O2Sr in Immm by GGA-PBEsol => energy relative to the C2/c structure 17.54 meV/atom